crystal & functional & q$_{ads}$ (Bader) [e] & ΔWF on adsorption, 1.19 nm² per adsorbate [eV] & wavenumber of the stiffest harmonic adsorbate mode [1/cm] \\
\hline
cyclo[C(CHO)CHCHCHCH](ads) on Ir(100) & rev-vdW-DF2 & -0.47 & -0.86 & 3122 \\